Compound	Symmetry	Case	Method	Volume [Å³/atom]
BaMnPb	P4/nmm	-	r²SCAN	32.3
ScB3C3	R3c	spin-unpolarized	GGA-PBE	7.7
Zn2ThSiN4	I-42m	-	HSE	11.9
MoB3P5	P63mc	spin-unpolarized	r²SCAN	13.2
CrMoBr6	Fdd2	-	r2SCAN+rVV10	29.3
Rb2NbVCl6	P-3m1	-	r2SCAN+U+rVV10	25.6
K2PdO2	Immm	-	r²SCAN	16.1
NiPdF6	R-3	-	r2SCAN+U	11.7
Li2CuAl3	P63/mmc	-	GGA-PBE	16.4
Rb3K2Mn3F12	P2	-	r2SCAN+U	16.1
(PH3S)(PH3Se)	P-1	-	r2SCAN+D4	15.3
NbSnSb	Fmmm	-	r²SCAN	22.1
YThFe4Ge4	P4/mmm	-	r²SCAN	17.3
EuGd2S4	I-42d	-	GGA-PBE	22.0
GeTcO4	Cmcm	-	r²SCAN	11.8
RbFeF3	C2/c	-	r2SCAN+U	16.8